Computed values

compound & space group & case & method & remark & result \\
\hline
HfO2 & Pca21 & F on O's site next to Zr on Hf's site, charge 0, spin 1/2, on the O site with 3 Hf at a mean 2.10 Å, about C1 symmetry, nucleus: Hf with 7 O at 2.06 to 2.25 Å, 3.22 Å from the atom with the most spin & HSE06 & the electron may be partly the host's own & Voronoi spin population of the atom 0.091 electrons; p contribution to the site's PAW-sphere spin magnetisation 0.002 electrons; Nd↑ − Nd↓ in the atom's PAW sphere 0.074 electrons \\
elemental silicon (Si) & - & Bi_Si-V_Si associate, charge 0, spin 1/2, about Cs symmetry, nucleus: Si with 4 Si at 2.36 Å, 6.66 Å from the atom with the most spin & HSE06 & the ground state is unsure; may be spin-contaminated & Voronoi spin population of the atom -0.032 electrons; atomic s spin population ρs (PAW sphere) -0.003 electrons; p contribution to the site's PAW-sphere spin magnetisation -0.012 electrons; Nd↑ − Nd↓ in the atom's PAW sphere -0.001 electrons \\
4H-carborundum & P6₃mc, no. 186 & complex of vanadium substituting for Si and the H interstitial, 4H polytype, charge -1, spin 1/2, on the hexagonal site of Si, about Cs symmetry, nucleus: Si with 4 C at 1.84 to 1.89 Å, 3.13 Å from the atom with the most spin, mean of 2 alike & PBEsol on HSE06 geometries & a mean over unlike nuclei or directions & Voronoi spin population of the atom 0.008 electrons \\